Simulation summary

ordered Hg0.6Zn0.4Se (Cm, monoclinic), ε_[100] = +3%, uniaxial by DFT-r2SCAN -> longest distance from Hg to its first shell of neighbours 2.692 Å, mean transverse strain -0.907 %
Ag3AuHg2O8 (P-1) by DFT-HSE06 -> longest distance from Hg to its first shell of neighbours 2.590 Å
cesium mercury selenide (Cs2HgSe2) (C2/m, monoclinic), -1.2% biaxial strain parallel to (001) by DFT-PBEsol -> longest distance from Hg to its first shell of neighbours 2.429 Å, strain normal to the (001) plane 1.055 %
ordered HgS0.6Se0.4 (Cm, monoclinic), ε_[010] = +1.6%, uniaxial by DFT-r2SCAN -> longest distance from Hg to its first shell of neighbours 2.685 Å, mean transverse strain -0.615 %